First-principles data

r2SCAN ΔSCF on r2SCAN+rVV10 geometries gives a Zn atom (bonded to 2 C, and to O and Zn of the surface) of intact adsorbed ZnEt2 on clean surface of InGaZnO4 in the amorphous phase (θ = 0.86 nm⁻²) (remark: its lab check passed, but had no case like this; one small patch, and a learned potential made the glass; at best metastable, as a reacted form is lower) a XPS chemical shift of Zn 2p3/2 from the substrate component of 0.81 eV, a Zn 2p3/2 BE shift from the substrate line (initial-state part only) of 1.09 eV and a Zn 2p3/2 XPS shift due to final-state effects, measured from the substrate's own peak of -0.28 eV.